Calculated properties

crystal; space group; case; theory; adsorption energy of whole H2 in r2SCAN [eV]
(001)-oriented GeMoSi surface; #63; -; DFT (r2SCAN); -0.61
(111)-oriented Lu2PbS4 surface; #227; -; DFT (r2SCAN); -0.22
(100)-oriented GeMg3O20Ta6 surface; #35; -; DFT (r2SCAN); -0.24
(001)-oriented O3Pb2Ra3 surface; #129; -; DFT (r2SCAN); -0.10
(221)-oriented Ga10PdTi4Zn surface; #123; -; DFT (r2SCAN); -0.44
(100)-oriented Bi2O9Re2 surface; #60; -; DFT (r2SCAN); -0.15
(001)-oriented Sc4Se5 surface; #87; -; DFT (r2SCAN); -0.16
(112)-oriented Li4MgO3 surface; #13; -; DFT (r2SCAN); -0.08
(010)-oriented Ba2IrO4 surface; #15; -; DFT (r2SCAN); -0.11
(100)-oriented As7MoRe2 surface; #42; -; DFT (r2SCAN); -0.41
Hf2TiO6; C2/c; (311) surface; DFT (r2SCAN); -0.21
(110)-oriented GaNbSi surface; #43; -; DFT (r2SCAN); -0.45
(10-14)-oriented Ba2IP surface; #166; -; DFT (r2SCAN); -0.08
VCoSn4; P4/nbm; (001) surface; DFT (r2SCAN); -0.78
(101)-oriented GeO5Sr3 surface; #130; -; DFT (r2SCAN); -0.14
(010)-oriented Br12Hf2SiZr4 surface; #2; -; DFT (r2SCAN); -0.21